First-principles data

With TASK on r2SCAN geometries, we obtain for rutile GeO₂ (P42/mnm) with a 6.25% Mo fraction on the Ge sublattice (2.2×10²¹ cm⁻³) (periodic array of neutral dopants, at the undoped r2SCAN lattice, no spin-orbit coupling) (remark: not checked against measurements) a calculated mean energy of the second-lowest majority-spin impurity band in the gap above the valence band edge of 2.30 eV, a calculated second-lowest majority-spin gap impurity band minimum relative to the VBM of 2.23 eV, a calculated E_max of the second-lowest majority-spin gap-state band above the VB edge of 2.37 eV, a filling of the second-lowest majority-spin impurity band in the gap of 100 %, a fraction of the second-lowest majority-spin impurity band in the gap localized on Mo of 70 % and a weight of the second-lowest majority-spin in-gap impurity band on the atoms neighboring Mo of 21 %.